Simulation summary

crystal & space group & case & functional & remark & result & measured \\
\hline
monoclinic SrCd₂PbTeSe₃ & Pm & - & r2SCAN+rVV10 & doubtful: it includes the strain energy of another functional's geometry & formation energy per atom -0.99 eV/atom & - \\
Ta3Mo5 & Im-3m & - & r2SCAN & - & formation energy per atom -0.16 eV/atom & - \\
orthorhombic Na₄Mg₂Zn₂SbAs₃ & Fmm2 & - & PBEsol & doubtful: the cell and its end members may not have kept one structure & ΔE_mix vs. P4̄m2 Na₂MgZnAs₂ and P4̄m2 Na₂MgZnSb₂ 8.669 meV per atom & - \\
orthorhombic In₃AlP₂As₂ & Cmm2 & - & HSE06 & - & calculated E_gap 1.42 eV & - \\
monoclinic CrAs₂ (chromium diarsenide) & C2/m & +4.5% uniaxial strain along [001], other dimensions held & PET-OMat-S (machine-learned potential) & - & elastic strain energy 21.29 meV per atom; applied uniaxial stress (σ > 0 for tension) 9.093 GPa & - \\
tetragonal Zr-Ti-Sn compound Zr₅TiSn₂ & I4/mmm & - & OFR2 & - & electronic density of states near the Fermi level (within about 0.4 eV) 1.240 states/eV per atom; ΔE_mix vs. Pm3̄m Ti₃Sn and Pm3̄m Zr₃Sn 18.72 meV per atom & - \\
hexagonal Cr-Ni compound CrNi₂ & P6₃/mmc & on the lattice of CrRh2 & PBEsol+SOC & - & calculated E_gap 0.00 eV & - \\
rhombohedral Sr₂BN₂I & R3̄m & - & PBEsol & - & bulk modulus B 46 GPa & - \\
1T-manganese diselenide & - & - & rVV10 & - & magnetization M 0.96 μB per atom & MnSe2 (P-3m1): saturation moment per atom 1.3 μB (monolayer, film, approximate, MBE-grown on GaSe-seeded GaAs) \\
ScZrRuFe & F-43m & -1.5% biaxial strain in the (001) plane & r2SCAN & - & lowest q = 0 optical phonon frequency ν_opt (minus sign if imaginary) 191.2 cm-1 & - \\
tetragonal Ta-Re compound TaRe₃ & P4/nmm & - & HSE06 & doubtful: this method may have relaxed the cell to another structure than the given one & electronic density of states near the Fermi level (within about 0.2 eV) 0.497 states/eV per atom & - \\
tetragonal LaSi₂ (lanthanum disilicide) & I4₁/amd & on the lattice of YSi2 & r2SCAN & without LO-TO splitting & highest-frequency Γ mode without LO–TO splitting 450 cm-1 & - \\
monoclinic NbSeS & Pm & - & LDA & - & average volume per atom 19.6 Å3/atom & - \\
monoclinic vanadium platinum germanide (VPtGe) & P2₁/m & - & PET-OMat-S (machine-learned potential) & without LO-TO splitting & highest-frequency Γ mode without LO–TO splitting 291 cm-1 & - \\
tetragonal Nb-V-In compound NbV₅In₂ & I4/mmm & - & r2SCAN-L & - & electronic density of states near the Fermi level (within about 0.4 eV) 0.840 states/eV per atom; ΔE_mix vs. P4/mmm Nb₃In and P4/mmm V₃In 28.48 meV per atom & - \\
Ag2CO3 & P21/m & - & PBEsol & - & calculated minimum direct band gap 1.159 eV & - \\